DFT results

Sc₂AlN₃ in Cm was studied in r2SCAN, where its hole eff. mass (directional harmonic avg.) equals 0.438 mₑ. thiophosphoryl fluoride (PSF₃) in Pmn2₁ (external pressure of 8 GPa) was studied in GLLB-SC, where its hole eff. mass (directional harmonic avg.) equals 1.488 mₑ. Ba₄YSbSe₈ in Cmmm was studied in TASK (remark: doubtful: the gap is so narrow that the bands may be inverted), where its hole eff. mass (directional harmonic avg.) equals 0.964 mₑ. Pb₃Hg₃S₂Se₄ in Cm was studied in PBEsol, where its hole eff. mass (directional harmonic avg.) equals 0.493 mₑ. Within HSE06+D3, C₂₀H₁₆Br₂ in P1̄ (biaxial ε∥ = +1.5%, (001) plane) (remark: doubtful) is found to have a hole eff. mass (directional harmonic avg.) of 5.974 mₑ. SnPt₃S₈ in C2/m (biaxial ε∥ = +2.4%, (100) plane) was studied in LDA, where its hole eff. mass (directional harmonic avg.) equals 0.903 mₑ. Within BLYP, Mg₄SSe₂Te in Ama2 is found to have a hole eff. mass (directional harmonic avg.) of 0.543 mₑ, a median optical transition energy E_med of 5.725 eV and an energy difference ΔE with respect to the I4̄2m ordered configuration of 12.30 meV/atom. Zr2Pt2GaBi in I-42d (+2% biaxial strain in the (110) plane) was studied in r2SCAN, where its hole eff. mass (directional harmonic avg.) equals 0.393 mₑ, its strain energy per atom equals 11.58 meV/atom and its half-trace of the in-plane stress tensor (compression negative) equals 4.193 GPa. Within PBEsol, orthorhombic tridymite (silica) in C222₁ ([001]–[100] shear strain: +3.6%) (remark: doubtful) is found to have a hole eff. mass (directional harmonic avg.) of 2.378 mₑ. CdAl₄Sb₄Se in R3m ([112̄0] axis strained uniaxially by -1.2%) was studied in r2SCAN, where its hole eff. mass (directional harmonic avg.) equals 0.228 mₑ, its strain energy per atom equals 1.070 meV/atom and its uniaxial stress (tension positive) equals -0.954 GPa. Within revTPSS, Y₂CdS₄ in Fd3̄m (in the Sc₂CdS₄ lattice) is found to have a hole eff. mass (directional harmonic avg.) of 0.480 mₑ. Zn₃Bi₂S₂Cl₈ in C2/m was studied in r2SCAN+D4, where its hole eff. mass (directional harmonic avg.) equals 1.557 mₑ. Pb2Cd2BeSe5 in Cm was studied in r2SCAN, where its hole eff. mass (directional harmonic avg.) equals 0.401 mₑ. sulvanite-type copper niobium sulfide was studied in MVS, where its hole eff. mass (directional harmonic avg.) equals 0.824 mₑ. K₂NaFeBr₆ in Fm3̄m was studied in mBEEF (remark: not the ground state; doubtful), where its hole eff. mass (directional harmonic avg.) equals 1.354 mₑ. Al₅P₂AsSb₂ in Imm2 (external pressure of 3 GPa) was studied in PBEsol, where its hole eff. mass (directional harmonic avg.) equals 0.253 mₑ.